Calculated properties

With optB88-vdW//rev-vdW-DF2, we obtain for the decomposition of adsorbed cyclo[CH2CH2CH2CH2CH] to adsorbed cyclo[CH2CH2CH2CHCH] and adsorbed H on Si-terminated IrSi(011) (cell axes b < a < c) (remark: not checked against measurements) a ΔE_r (each adsorbed species calculated separately) of 0.42 eV.

Calculations on the reaction Al(N(CH3)2)Cl* → Al(N(CH3)2)* + Cl* on Al/Rh-terminated RhAl(110) with rev-vdW-DF2 (remark: this method puts whole depositions too far uphill) yield a ΔE_r (each adsorbed species calculated separately) of 0.45 eV.

Calculations on the reaction [C5H7O2]* + Ru(tmm)(CO)3 → [C5H7O2]Ru(tmm)(CO)2* + CO (Ru(tmm)(CO)3 = tricarbonyl(trimethylenemethane)ruthenium) at a full inhibitor layer of acetylacetone (enol) (bound by Hacac + OH* → C5H7O2* + H2O; 3.1 per nm²) on amorphous Ta2O5 with 4.7×10¹⁴ OH/cm² (1.27 nm² cell) with ωB97M-V//r2SCAN+rVV10 (remark: not checked against measurements; one patch of a glass that a learned potential made; the slab has a lower form) yield a reaction energy before product desorption, relative to the separated reactants of 0.83 eV and a ΔE_rxn (separated reactants → separated products) of 0.84 eV.

With rev-vdW-DF2, we obtain for the reaction Co(tmeda)Cl2* → CoCl2* + tmeda* on Co(0001) (tmeda: tetramethylethylenediamine) (remark: this method puts whole depositions too far uphill; a bond is so stretched that an adsorbate may be little more than its pieces) a ΔE_r (each adsorbed species calculated separately) of 0.37 eV.

Calculations on the reaction MoCl5 → MoCl4* + Cl* at a full inhibitor layer of 1-hexyne (bound by BuCCH → C6H9* + ½ H2; 5.4 per nm²) on clean W(110) (1.48 nm² cell) with r2SCAN+rVV10 (remark: not checked against measurements) yield a reaction energy before product desorption, relative to the separated reactants of -0.17 eV.

With RPBE//rev-vdW-DF2, we obtain for the reaction RhO(EtCp)* → RhO* + (EtCp)* on Rh(211) (remark: this method puts whole depositions too far uphill; a bond is so stretched that an adsorbate may be little more than its pieces) a ΔE_r (each adsorbed species calculated separately) of -0.16 eV.

With r2SCAN on r2SCAN+rVV10 geometries, we obtain for the reaction Si-O + HCl → Si-Cl + H-O of one molecule with one Si-O bond in porous OSG (SiCOH) network of composition Si27C18O45H54 with three Si atoms for every two methyl groups (at one 1.62 Å bond picked as typical, with the attacked Si bonded to 3 O and 1 C, and the leaving O to 2 Si at an angle of 150° to the bond) (remark: the same calculation in r2SCAN+rVV10 missed its lab check on reaction energies; the glass is a bond-switching model) an energy of reaction from the separated gas molecule and glass, negative when energetically favored of 0.62 eV.

With r2SCAN+rVV10, we obtain for the reaction GeH4(g) → GeH3* + H* (dissociative adsorption) at neighbouring atoms of two dimers in one row (bare Si and bare Si) on bare Si(001)-2×1 surface (2.36 nm² cell) (remark: not checked against measurements; other bonds change too; the product isn't quite the equation's) an energy change on going from the separated reactants to the product of -1.84 eV.

With r2SCAN+rVV10, we obtain for the reaction [C2F3O2]* + Mo(CO)6 → [C2F3O2]Mo(CO)5* + CO at a full inhibitor layer of CF3COOH (bound by CF3COOH + OH* → C2O2F3* + H2O; 3.6 per nm²) on amorphous Al2O3 with 7.2×10¹⁴ OH/cm² (1.11 nm² cell) (remark: not checked against measurements; one patch of a glass that a learned potential made; the separated products may be too high; the slab has a lower form) a ΔE_rxn (separated reactants → separated products) of 0.67 eV.

Calculations on the reaction O-H* + Hf(NMe2)4 → O-Hf(NMe2)3* + HNMe2 (Hf(NMe2)4 = tetrakis(dimethylamido)hafnium) at a full inhibitor layer of butanethiol (bound by BuSH + OH* → C4H9S* + H2O; 5.2 per nm²), less one molecule per cell, on amorphous InGaZnO4 with 6.9×10¹⁴ OH/cm² (1.16 nm² cell) with optB88-vdW//r2SCAN+rVV10 (remark: not checked against measurements; a surface atom is drawn up, over an unknown barrier; one patch of a glass that a learned potential made; the slab has a lower form) yield a reaction energy before product desorption, relative to the separated reactants of -0.16 eV and a ΔE_rxn (separated reactants → separated products) of -0.32 eV.

Calculations on Al(CH3)3F(ads) → Al(CH3)2F(ads) + CH3(ads) on RuAl(100) with Al termination with rev-vdW-DF2 (remark: this method puts whole depositions too far uphill) yield a ΔE_r (each adsorbed species calculated separately) of -0.18 eV.

With rev-vdW-DF2, we obtain for CHNH2* dissociation to CNH2* + H* on the Al3Sc(111) surface exposing both Al and Sc (remark: not checked against measurements) a ΔE_r (each adsorbed species calculated separately) of 0.47 eV.

Calculations on the ligand transfer F* + BBr3 → Br* + BFBr2, which hands Br to a top Hf atom (originally bonded to 5 F and 3 O) on fluorinated (-111) facet of m-HfO2 carrying 18.3 F per square nanometre (1.31 nm² cell) with HSE06-D3(BJ)//r2SCAN+rVV10 (remark: not checked against measurements; a surface atom is also pulled from its site; the product has a lower form; the starting site has a lower form; the surface is metastable, as it has a lower form) yield a ΔE_rxn (separated reactants → separated products) of 0.04 eV and a reaction energy of the product desorption step of 0.53 eV.

Calculations on the reaction [C11H19O2]* + Ru(tmm)(CO)3 → [C11H19O2]Ru(tmm)(CO)2* + CO (Ru(tmm)(CO)3 = tricarbonyl(trimethylenemethane)ruthenium) at a full inhibitor layer of 2,2,6,6-tetramethyl-3,5-heptanedione (enol) (bound by Hthd + NH2* → C11H19O2* + NH3; 1.7 per nm²) on amorphous Si3N4 with surface densities of 4.3 NH2 and 4.3 NH per nm² (1.16 nm² cell) with optB88-vdW//r2SCAN+rVV10 (remark: not checked against measurements; its edge-sharing tetrahedra may be unusually reactive; one patch of a glass that a learned potential made; the slab has a lower form) yield a reaction energy before product desorption, relative to the separated reactants of 1.41 eV and a ΔE_rxn (separated reactants → separated products) of 1.48 eV.

Calculations on the etch step HBr(g) → Br (on 1 Ti) + H (on 1 O) (HBr splitting its H-Br bond, starting over Ti and O) on bare anatase TiO2(001) (1.28 nm² cell) with ωB97M-V//r2SCAN+rVV10 (remark: not checked against measurements) yield an energy change from the separated reactants to the product of -2.20 eV.

With RPBE//r2SCAN+rVV10, we obtain for the reaction OH* + CF3COOH → O2CCF3* + H2O (surface group's replacement) on hydroxylated monoclinic ZrO2(-111) with 4.5 bridging OH/nm² (1.33 nm² cell) (remark: not checked against measurements; the product isn't quite the equation's) a ΔE_rxn from the separated reactants to the separated products of -0.49 eV, an energy change from separated reactants to products still adsorbed on the surface of -0.87 eV and an E_des (product) of 0.38 eV.